DFT results

| formula | space group | functional | result |
|---|---|---|---|
| Sr2Mg12Au7 | P-6 | r2SCAN | mean Bader charge (Sr) 1.39 e; mean Bader charge (Mg) 1.48 e; mean Bader charge (Au) -2.93 e |
| Mg4Au2In | R-3m | r2SCAN | resistivity times mean free path along worst axis 15.1 ×10⁻¹⁶ Ω m² |